Computed values

| Formula | Case | Theory | Remark | Zn 2p chemical shift in binding energy, referenced to the average of all Zn sites in the defect-free film [eV] |
|---|---|---|---|---|
| amorphous In-Ga-Zn-O (In:Ga:Zn = 1:1:4) | Zn atom (neighbours O at 1.88, 2.08 and 2.11 Å; H at 1.63 Å; nearest metal Ga at 2.66 Å; 1.35 Å from the defect) at an O vacancy holding one H (charge -1; as H on metal; the missing O was bonded to 2 Ga and 2 Zn; nearest metals Zn at 1.3 Å, Ga at 1.9 Å, Ga at 2.4 Å, Zn at 2.5 Å and Zn at 2.9 Å) | HSE06 ΔSCF on r2SCAN geometries | not checked against measurements; a learned potential made the glass; metals trap two of the electrons, and in HSE06 such forms are almost never as stable as charge +1; without the cell's charged background, about 0.2 eV higher per unit of positive charge | 0.46 |
| a-Ga-Zn-O (cation ratio Ga:Zn = 2:1) | Zn atom (neighbours O at 1.83, 1.93 and 1.95 Å; nearest metal Zn at 2.93 Å; 2.17 Å from the defect) at an O vacancy (charge +2; the missing O was bonded to 2 Ga and 1 Zn; nearest metals Zn at 2.2 Å, Ga at 2.9 Å, Ga at 3.4 Å, Ga at 3.4 Å and Zn at 3.4 Å) | HSE06 ΔSCF on r2SCAN geometries | not checked against measurements; a learned potential made the glass; includes a lasting rearrangement of the glass; without the cell's charged background, about 0.2 eV higher per unit of positive charge | 1.14 |
| melt-quenched amorphous InGaZnO4 (quench rate 3 K/ps) | Zn atom (neighbours O at 2.02, 2.06, 2.07 and 2.12 Å; H at 1.72 Å; nearest metal Zn at 2.82 Å; 1.72 Å from the defect) at an O vacancy with one H 4.4 Å away (charge +1; as H on metal; the missing O was bonded to 2 Ga and 1 Zn; the metals nearest to the vacant site are Ga at 1.8 Å, Ga at 2.0 Å, Zn at 2.7 Å, Zn at 2.9 Å and Zn at 3.2 Å) | LAK ΔSCF on r2SCAN geometries | not checked against measurements; a learned potential made the glass; without the cell's charged background, about 0.2 eV higher per unit of positive charge | -0.12 |
| a-In-Zn-O (cation ratio In:Zn = 1:2) | Zn atom (neighbours O at 1.92, 1.93 and 1.95 Å; H at 1.68 Å; nearest metal In at 2.99 Å; 1.68 Å from the defect) at an O vacancy holding two H (charge 0; as two H on metals; the missing O was bonded to 2 In and 1 Zn; nearest metals Zn at 1.8 Å, In at 1.9 Å, In at 2.4 Å, In at 3.1 Å and Zn at 3.6 Å) | HSE06 ΔSCF on r2SCAN geometries | not checked against measurements; a learned potential made the glass | 0.37 |
| a-Ga-Zn-O (cation ratio Ga:Zn = 1:1) | Zn atom (neighbours O at 1.87, 1.94 and 1.96 Å; nearest metal Zn at 2.85 Å; 2.32 Å from the defect) at interstitial H (charge +1; as a hydroxyl; nearest metals Zn at 2.3 Å, Zn at 2.3 Å, Ga at 2.4 Å, Zn at 2.5 Å and Ga at 3.0 Å) | LAK ΔSCF on r2SCAN geometries | not checked against measurements; a learned potential made the glass; without the cell's charged background, about 0.2 eV higher per unit of positive charge | 0.89 |
| amorphous In-Zn oxide (In:Zn = 5:1) | Zn atom (neighbours O at 1.95, 2.03 and 2.06 Å; H at 1.67 Å; nearest metal In at 3.01 Å; 1.67 Å from the defect) at an O vacancy holding two H (charge +2; as one H on metal and a hydroxyl; the missing O was bonded to 2 In and 1 Zn; nearest metals Zn at 1.8 Å, In at 2.2 Å, In at 2.5 Å, In at 3.4 Å and In at 3.4 Å) | r2SCAN ΔSCF | not checked against measurements; a learned potential made the glass; without the cell's charged background, about 0.2 eV higher per unit of positive charge | 0.65 |
| amorphous In-Ga-Zn oxide (In:Ga:Zn = 1:1:2) | Zn atom (neighbours O at 1.87, 1.96 and 1.98 Å; nearest metal In at 3.19 Å; 2.28 Å from the defect) at an O vacancy (charge +2; the missing O was bonded to 2 In and 2 Zn; nearest metals Zn at 2.3 Å, In at 2.3 Å, In at 2.4 Å, Zn at 2.9 Å and Zn at 3.2 Å) | HSE06 ΔSCF on r2SCAN geometries | not checked against measurements; a learned potential made the glass; includes a lasting rearrangement of the glass; without the cell's charged background, about 0.2 eV higher per unit of positive charge | 1.08 |